Calculated properties

| Crystal | Symmetry | Method | Energy above hull [meV/atom] | Cohesive energy [eV/atom] | Density [g/cm³] | experimental value |
|---|---|---|---|---|---|---|
| Cs2TiF6 | Fm-3m | r2SCAN meta-GGA | 7 | 4.80 | 3.85 | Cs2TiF6 (P-3m1): density = 4.1 g/cm³ |